r2SCAN molecular dynamics gives the recoil ejection of Br from the surface of initially bare Cu(110), then modified (added Br: 8.4 per nm²) (kick along the outward normal to the Br atom, which has 2 Br-Cu bonds to the surface and is outermost, 0.72 nm² cell at 0 K) (remark: not checked against measurements; may be off, as the trajectory didn't conserve energy well) an estimated outward kinetic energy of the ejected Br atom after a recoil of 3.423 eV of 0.18 eV.